Computed values

With r2SCAN, we obtain for Na₃Cu₂SbO₆ [C2/m] a ratio of bulk modulus to shear modulus of 1.62, a longitudinal elastic wave velocity (vl) of 5.88 km/s, a transverse sound velocity of 3.42 km/s, a mean sound speed of 3.79 km/s, a Debye temperature TD of 504 K and a theoretical minimum κL of 1.4 W/(m·K). Calculations on Li₄(BH₄)(NH₂)₃ [I2₁3] with r2SCAN yield a bulk modulus B of 24 GPa. With r2SCAN, we obtain for Zr₈Co₂RhCu [C222] a Vzz(Rh) of -10.5 ×10²¹ V/m², a Rh-site field-gradient asymmetry parameter of 0.26, a Vzz(Cu) of -0.41 ×10²¹ V/m², a Cu-site field-gradient asymmetry parameter of 0.02, a magnitude of the Cu quadrupole coupling constant of 2.16 MHz and a highest ν_NQR(Cu) of 1.08 MHz. With r2SCAN+rVV10, we obtain for Tl₅NpSe₄ [C2/m] a cell volume per atom of 31 Å3/atom. With r2SCAN, we obtain for CsBe2(HPO4)(PO4) [P-1] a density-of-states mass of conduction electrons of 0.51 m_e, a CB effective density of states at 300 K of 9.1e+18 per cm³, an energy difference between the first and second conduction bands of 0.84 eV, a mh* (DOS) of 18 m_e, a valence band effective density of states Nv at 300 K of 1.9e+21 per cm³ and a valence-band separation Ev1 − Ev2 of 0.18 eV. Calculations on Sc₂Zr₂Ag [I4/mmm] with r2SCAN yield a resistivity–mean free path product along the worst axis of 16.2 ×10⁻¹⁶ Ω m². Calculations on Na₄P₂O₇ [P2₁2₁2₁] with r2SCAN shifted to the HSE06 gap yield a refractive index along the a axis at 589 nm of 1.51, a real part of the refractive index for E ∥ b at 589 nm of 1.51 and a RI at 589 nm (along c) of 1.50. As measured, it has a refractive index of 1.475 (single crystal, at 589 nm, least principal value). Calculations on Pd₆AuGe [P4/mmm] with r2SCAN yield a L* of 81, an a* of 1, a yellowness (b*) of 3 and a chroma (C*ab) of 3.